DFT results

Crystal, Symmetry, Method, Result
MgSc2ZrO6, R3, r²SCAN, crystal density 4.31 g/cm³; signed distance to the hull of all other phases (positive above) 49 meV atom⁻¹; cohesive energy per atom 6.85 eV atom⁻¹
AlNbIrTe5, P21/m, r2SCAN+rVV10, crystal density 7.14 g/cm³; signed distance to the hull of all other phases (positive above) 41 meV atom⁻¹; cohesive energy per atom 4.30 eV atom⁻¹; D(EF) 0.18 per eV per atom
ZrNbO4, P-1, r²SCAN, crystal density 6.00 g/cm³; signed distance to the hull of all other phases (positive above) 59 meV atom⁻¹; cohesive energy per atom 7.12 eV atom⁻¹
NiAlAsSe, P3m1, r2SCAN+rVV10, crystal density 5.55 g/cm³; signed distance to the hull of all other phases (positive above) 133 meV atom⁻¹; cohesive energy per atom 4.13 eV atom⁻¹; D(EF) 0.43 per eV per atom
Cu2Zn2MnSnO6, Pm, r2SCAN+U, crystal density 5.78 g/cm³; signed distance to the hull of all other phases (positive above) 30 meV atom⁻¹
NdAlBi2, Pm, r2SCAN+rVV10, crystal density 8.19 g/cm³; signed distance to the hull of all other phases (positive above) 43 meV atom⁻¹; D(EF) 0.22 per eV per atom
Ta2MoN, P4/nmm, r²SCAN, crystal density 14.27 g/cm³; signed distance to the hull of all other phases (positive above) 87 meV atom⁻¹; cohesive energy per atom 7.29 eV atom⁻¹; D(EF) 0.34 per eV per atom
Ag2RuF6, P42/mnm, r²SCAN, crystal density 5.10 g/cm³; signed distance to the hull of all other phases (positive above) -20 meV atom⁻¹; cohesive energy per atom 3.59 eV atom⁻¹
Li10MnFe6(AsO4)(PO4)7, P1, r2SCAN+U, crystal density 3.53 g/cm³; signed distance to the hull of all other phases (positive above) 22 meV atom⁻¹
Y2HfSi, Pbcm, r²SCAN, crystal density 6.32 g/cm³; signed distance to the hull of all other phases (positive above) 67 meV atom⁻¹; cohesive energy per atom 5.31 eV atom⁻¹; D(EF) 0.72 per eV per atom
Cs2AgBi, Cmcm, r²SCAN, crystal density 5.44 g/cm³; signed distance to the hull of all other phases (positive above) -18 meV atom⁻¹; cohesive energy per atom 2.06 eV atom⁻¹
BaMnTaO5, P4/mmm, r2SCAN+U, crystal density 5.76 g/cm³; signed distance to the hull of all other phases (positive above) 261 meV atom⁻¹